Computed values

Calculations on monoclinic Bi₃In₂Ag₂Au₃ [C2/m] with PET-OMat-S (machine-learned potential) yield an atomic volume of 25.2 Å³ per atom. With DFT (PBEsol), we obtain for tetragonal Ni₉PtCoMn [P4mm] a formation energy per atom of -0.04 eV per atom. With DFT (PBE), we obtain for rhombohedral Ge₇Si₃ [R3m] ((0001) biaxial strain, ε = -1.5%) a calculated VBM–CBM gap of 0.30 eV. Calculations on monoclinic Ti₂ZrHfSi₄ [Pm] ((001) biaxial strain, ε = +1%) with DFT (PBE) yield a D(E) averaged from about 0.2 eV below to about 0.2 eV above EF of 0.295 states/eV per atom, an energy relative to the unstrained structure of 2.575 meV/atom and a mean in-plane stress σ∥ (positive = tensile) of 2.604 GPa. Calculations on monoclinic Zn₃CdMg₂O₆ [Cm] (uniaxial strain ε = -0.75% along [001]) with r2SCAN+D3(BJ) yield an ε∞ (isotropic average) of 3.876 and a static refractive index n(0) averaged over directions of 1.969. With DFT (PBEsol), we obtain for RuCoIrPtSi8 [Pmm2] a D(E) averaged from about 0.4 eV below to about 0.4 eV above EF of 0.320 states/eV per atom. Calculations on tetragonal Sn₂GeSi [P-4m2] with PET-MAD-S 1.6 (machine-learned potential) (remark: without LO-TO splitting) yield a highest-frequency Γ mode without LO–TO splitting of 324 cm⁻¹. Calculations on GaAlN2 [P3m1] (-2.4% biaxial strain in the (11-20) plane, other dimensions held) with CHGNet 0.3.0 (machine-learned potential) yield an energy relative to the unstrained structure of 17.11 meV/atom and a mean in-plane stress σ∥ (positive = tensile) of -10.67 GPa. With rev-vdW-DF2, we obtain for monoclinic GeSi₅N₈ [Pm] (-3% equibiaxial strain in (010), other strain components zero) a mh* (harmonic average over directions) of 0.980 m_e. With r2SCAN meta-GGA, we obtain for trigonal Re₂Mo₂S₇Se [P3m1] a D(E) averaged from about 0.4 eV below to about 0.4 eV above EF of 0.388 states/eV per atom. With r2SCAN meta-GGA, we obtain for tetragonal TiZrSr₂O₆ [P4mm] (remark: doubtful: it includes the strain energy of another functional's geometry) an E − E(P4/mmm) of -1.04 meV/atom. Calculations on Ca2TiCrO6 [P4/mmm] with DFT (PBE) yield a magnetic moment of 0.20 μ_B/atom. Experimentally, unstrained TiO2 (rutile, P42/mnm) has an electronic permittivity of 7.37 (weighted mean over directions) and a refractive index of 2.616 (at 589 nm, lower of two principal indices). With revPBE, we obtain for rutile (TiO₂) ((001) biaxial strain, ε = -0.5%) a minimum optical phonon frequency ω_min at the Γ point (imaginary modes negative) of -132.8 cm⁻¹, an ε∞ (isotropic average) of 7.850 and a static refractive index n(0) averaged over directions of 2.802. With MS2, we obtain for rhombohedral HfSi₆C₇ [R3m] (remark: doubtful: it includes the strain energy of another functional's geometry) a formation energy per atom of -0.16 eV per atom. Calculations on orthorhombic Pd₂FeMn [Pmmm] (with the lattice vectors of MnFeNi₂) with DFT (PBE) (remark: doubtful) yield a D(E) averaged from about 0.2 eV below to about 0.2 eV above EF of 0.941 states/eV per atom. Calculations on orthorhombic Ni₂CoPtB₂ [Fmm2] with r2SCAN meta-GGA (remark: doubtful: it includes the strain energy of another functional's geometry) yield a formation energy per atom of -0.17 eV per atom.